Calculated properties

crystal; space group; theory; result
PdCr₂Se₄; #227; DFT-r2SCAN; "bare Drude plasma energy 2.73 eV; lowest plasmon energy 18.92 eV; solar absorptivity of the opaque material 59 %; luminous transmittance of a 10 nm thick film 43 %; mean imaginary part of the interband dielectric function from 800 to 2500 nm 15"
Au2ZnIn2; Pmmn; DFT-r2SCAN; "bare Drude plasma energy 7.05 eV; lowest unscreened intraband plasma energy over electric-field directions 6.03 eV; lowest plasmon energy 10.83 eV; localised surface plasmon Q factor (−ε1/ε2) for 633 nm light 0.77; solar absorptivity of the opaque material 25 %; luminous transmittance of a 10 nm thick film 20 %"
La₅Ru₂In; #140; DFT-r2SCAN; "bare Drude plasma energy 2.36 eV; lowest unscreened intraband plasma energy over electric-field directions 1.95 eV; lowest plasmon energy 11.09 eV; localised surface plasmon Q factor (−ε1/ε2) for 633 nm light 0.27; solar absorptivity of the opaque material 38 %; luminous transmittance of a 10 nm thick film 20 %"
SrNi2Ga9; P6/mmm; DFT-r2SCAN; "bare Drude plasma energy 4.44 eV; lowest unscreened intraband plasma energy over electric-field directions 4.33 eV; lowest plasmon energy 13.99 eV; localised surface plasmon Q factor (−ε1/ε2) for 633 nm light 0.45; solar absorptivity of the opaque material 32 %; luminous transmittance of a 10 nm thick film 13 %"